Compound; Space group; Case; Theory; a-axis length [Å]; Cell parameter along the c axis [Å]; ⟨dNN⟩ (dopant site, 6-fold coordination) [Å]; Volume change per atom [%]
BaCu; R3̄m; La dopant on a Ba site, 1 in 14; DFT (r2SCAN); 4.435; 24.85; 3.025; -1.604